According to ωB97M-V//ωB97X-D3(BJ), gaseous MgCp(CF3) (name: (cyclopentadienyl)(trifluoromethyl)magnesium) has a proportion of Mg 3s character in the extra electron's orbital in the optimised anion structure of 60 %, a proportion of C 2s character in the extra electron's orbital in the optimised anion structure of 7 %, a proportion of C 2p character in the extra electron's orbital in the optimised anion structure of 6 %, a proportion of the additional electron's orbital in the relaxed negative ion not described by the free atoms' occupied shells of 26 % and a r<sub>rms</sub> of the extra electron's orbital in the relaxed anion of 2.5 Å.